Calculated properties

A neutral Sn atom on Ga's site in clean Ga-adatom GaN(0001)-(2×2) surface (slab model with a 1.05 nm² lateral cell) was studied in HSE06-D3(BJ)//r²SCAN+rVV10 (remark: r2SCAN+rVV10 missed its lab check; includes a rearrangement of the surface; the polar slab has an unscreened field), where its segregation energy from the fifth atomic layer to an adatom's place (negative if favourable) equals -3.35 eV.

A neutral B atom on Al's site in clean Al-adatom AlN(0001)-(2×2) surface (slab model with a 1.00 nm² lateral cell) was studied in rev-vdW-DF2//r²SCAN+rVV10 (remark: r2SCAN+rVV10 missed its lab check), where its segregation energy from the fifth atomic layer to an adatom's place (negative if favourable) equals -1.25 eV, its segregation energy from the fifth atomic layer to the top atomic layer (a site that bears an adatom) (negative if favourable) equals -0.60 eV, its segregation energy from the fifth atomic layer to the top atomic layer (a threefold site) (negative if favourable) equals -0.86 eV and its segregation energy from the fifth to the third atomic layer (negative if favorable) equals -0.12 eV.

Within rev-vdW-DF2//r²SCAN+rVV10, a neutral Mg atom on Ga's site in clean Ga-adatom GaN(0001)-(2×2) surface (slab model with a 1.05 nm² lateral cell) (remark: r2SCAN+rVV10 missed its lab check; the polar slab has an unscreened field) is found to have a segregation energy from the fifth atomic layer to an adatom's place (negative if favourable) of 0.72 eV, a segregation energy from the fifth atomic layer to the top atomic layer (a site that bears an adatom) (negative if favourable) of -0.36 eV, a segregation energy from the fifth atomic layer to the top atomic layer (a threefold site) (negative if favourable) of -0.57 eV and a segregation energy from the fifth to the third atomic layer (negative if favorable) of -0.18 eV.